DFT results

Calculations on a film of CuMnAs(001) [P4/nmm] on silicon nitride (10-10) [P31c] with r2SCAN+rVV10 (remark: this method failed a lab check: work of separation) yield an interface separation energy of 2.10 J m-2.
With r2SCAN+rVV10, we obtain for a film of gadolinium tantalate (010) [P2/c] on potassium azide (101) [I4/mcm] an interface separation energy of 0.641 J m-2, a closest atomic contact across the interface of 2.48 Å and an interface dipole potential of 1.01 eV.
With r2SCAN+rVV10, we obtain for a film of LaNi2(110) [Fd-3m] on Cu2SnTe3(010) [Imm2] an interface separation energy of 2.37 J m-2, a closest atomic contact across the interface of 2.45 Å and a Φ(film) − Φ(substrate) of -1.99 eV.
Calculations on a film of TiRe(110) [Pm-3m] on copper(110) [Fm-3m], coincidence cell 2 with r2SCAN+rVV10 yield an interface separation energy of 4.11 J m-2, a closest atomic contact across the interface of 2.47 Å and a Φ(film) − Φ(substrate) of 0.256 eV.
With r2SCAN+rVV10, we obtain for a film of rubidium hexachlorotellurate (100) [Fm-3m] on tantalum oxynitride (100) [P21/c] an interface separation energy of 0.384 J m-2, a closest atomic contact across the interface of 2.66 Å and an interface dipole potential of -2.30 eV.
Calculations on a film of GST124(0001) [R-3m] on Mg4Nb2O9(0001) [P-3c1] with r2SCAN+rVV10 yield an interface separation energy of 0.373 J m-2, a closest atomic contact across the interface of 3.05 Å and an interface dipole potential of -0.121 eV.
Calculations on a film of LaMg3(110) [Fm-3m] on Ti2AlN(0001) [P63/mmc], coincidence cell 2 with r2SCAN+rVV10 yield an interface separation energy of 2.88 J m-2, a closest atomic contact across the interface of 2.91 Å and a Φ(film) − Φ(substrate) of -1.20 eV.
Calculations on a film of silver(111) [Fm-3m] on palladium(111) [Fm-3m], coincidence cell 4 with r2SCAN+rVV10 yield an interface separation energy of 3.34 J m-2, a closest atomic contact across the interface of 2.81 Å and a Φ(film) − Φ(substrate) of -0.575 eV.
With r2SCAN+rVV10, we obtain for a film of palladium tetrafluoride (010) [Fdd2] on silicon(100) [Fd-3m], coincidence cell 2 an interface separation energy of 5.54 J m-2, a closest atomic contact across the interface of 1.57 Å and an interface dipole potential of 5.10 eV.
Calculations on a film of aluminum(111) [Fm-3m] on titanium monosilicide (001) [Pnma] with r2SCAN+rVV10 yield an interface separation energy of 2.34 J m-2, a closest atomic contact across the interface of 2.48 Å and a Φ(film) − Φ(substrate) of 0.0816 eV.
With r2SCAN+rVV10, we obtain for Fm-3m ScN(100) on P63/mmc BN(0001) an interface separation energy of 0.423 J m-2, a closest atomic contact across the interface of 3.29 Å and an interface dipole potential of 0.384 eV.
Calculations on a film of zinc sulfide (0001)A [P63mc] [4H polytype] on gallium phosphide (111)B [F-43m] with r2SCAN+rVV10 yield an interface separation energy of 2.47 J m-2, a closest atomic contact across the interface of 2.34 Å and an interface dipole potential of -0.277 eV.
With r2SCAN+rVV10, we obtain for Fm-3m Na2S(111) on P63mc PbI2(0001) an interface separation energy of 0.232 J m-2, a closest atomic contact across the interface of 3.60 Å and an interface dipole potential of -0.311 eV.
With r2SCAN+rVV10, we obtain for a film of tellurium dioxide (110) [P41212] on tin telluride (111) [Fm-3m] an interface separation energy of 0.752 J m-2, a closest atomic contact across the interface of 2.05 Å and an interface dipole potential of -0.767 eV.
Calculations on a film of titanium disilicide (010) [Cmcm] on CaAgAs(10-10) [P-62m] with r2SCAN+rVV10 (remark: this method failed a lab check: work of separation) yield an interface separation energy of 2.15 J m-2.
With r2SCAN+rVV10, we obtain for Pm-3m MgPd(111) on Fm-3m HoS(100) an interface separation energy of 1.96 J m-2, a closest atomic contact across the interface of 2.46 Å and a Φ(film) − Φ(substrate) of 1.98 eV.
With r2SCAN+rVV10, we obtain for a film of carbon(0001) [P63/mmc] on magnesium oxide (100) [Fm-3m] (remark: this method failed a lab check: work of separation) an interface separation energy of 0.382 J m-2.
With r2SCAN+rVV10, we obtain for a film of boron nitride (110) [F-43m] on strontium dialuminate (001) [C2/c] an interface separation energy of 1.76 J m-2, a closest atomic contact across the interface of 1.42 Å and an interface dipole potential of 1.49 eV.
Calculations on a film of niobium phosphide (101) [I41md] on BaPd(010) [Cmcm] with r2SCAN+rVV10 yield an interface separation energy of 1.88 J m-2, a closest atomic contact across the interface of 2.37 Å and a Φ(film) − Φ(substrate) of 3.26 eV.
Calculations on a film of Pt2Ge(10-10) [P-62m] on copper(110) [Fm-3m] with r2SCAN+rVV10 yield an interface separation energy of 3.18 J m-2, a closest atomic contact across the interface of 2.28 Å and a Φ(film) − Φ(substrate) of 0.542 eV.
With r2SCAN+rVV10, we obtain for F-43m InSb(110) on C2/m In2Si2O7(010) an interface separation energy of 1.17 J m-2, a closest atomic contact across the interface of 2.15 Å and an interface dipole potential of 0.105 eV.
Calculations on a film of hafnium diboride (0001) [P6/mmm] on Ge2As2Te5(0001) [P-3m1] with r2SCAN+rVV10 (remark: this method failed a lab check: work of separation) yield an interface separation energy of 2.17 J m-2.
Calculations on a film of rhodium(111) [Fm-3m] on InGaP2(100) [P-4m2] [zincblende (110)] with r2SCAN+rVV10 (remark: this method failed a lab check: work of separation) yield an interface separation energy of 3.06 J m-2.
Calculations on a film of LiPd(10-10) [P-6m2] on magnesium aluminate (110) [Fd-3m] with r2SCAN+rVV10 (remark: this method failed a lab check: work of separation) yield an interface separation energy of 1.46 J m-2.
With r2SCAN+rVV10, we obtain for I41/amd WB(001) on Pbam Bi2Al4O9(010) (remark: this method failed a lab check: work of separation) an interface separation energy of 0.624 J m-2.
Calculations on Fm-3m TaC(100) on Cmcm NiB(010) with r2SCAN+rVV10 yield an interface separation energy of 1.90 J m-2, a closest atomic contact across the interface of 1.88 Å and a Φ(film) − Φ(substrate) of -1.61 eV.
Calculations on P-62m TaN(10-10) on P-6m2 WC(11-20), fit 2 with r2SCAN+rVV10 yield an interface separation energy of 8.42 J m-2, a closest atomic contact across the interface of 2.11 Å and a Φ(film) − Φ(substrate) of -0.0671 eV.
Calculations on a film of TbHg(100) [Pm-3m] on vanadium nitride (100) [Fm-3m] with r2SCAN+rVV10 yield an interface separation energy of 2.64 J m-2, a closest atomic contact across the interface of 2.28 Å and a Φ(film) − Φ(substrate) of -0.261 eV.
With r2SCAN+rVV10, we obtain for a film of Cu3Al(001) [Pmmn] on titanium carbide (100) [Fm-3m] an interface separation energy of 2.21 J m-2, a closest atomic contact across the interface of 1.95 Å and a Φ(film) − Φ(substrate) of 0.253 eV.
Calculations on Pm-3n Mo3Ge(110) on Im-3m W(110), fit 3 with r2SCAN+rVV10 yield an interface separation energy of 5.12 J m-2, a closest atomic contact across the interface of 2.47 Å and a Φ(film) − Φ(substrate) of -0.978 eV.
Calculations on I4/mmm Ba2ZrS4(001) on Fm-3m RbBr(100) with r2SCAN+rVV10 yield an interface separation energy of 0.554 J m-2, a closest atomic contact across the interface of 3.17 Å and an interface dipole potential of 0.628 eV.
With r2SCAN+rVV10, we obtain for a film of Hf3Al3C5(0001) [P63/mmc] on titanium diselenide (0001) [P-3m1] an interface separation energy of 1.74 J m-2, a closest atomic contact across the interface of 2.44 Å and a Φ(film) − Φ(substrate) of -2.73 eV.